r2SCAN meta-GGA predicts that RbKNiP2 (Cmcm) has a theoretical density of 3.24 g/cm³, an energy relative to the most stable decomposition products of -12 meV per atom and a cohesive energy of 3.19 eV/atom. r²SCAN+rVV10 gives Mn2TlAsTe (P4/mmm) a theoretical density of 6.77 g/cm³ and a cohesive energy of 3.37 eV/atom.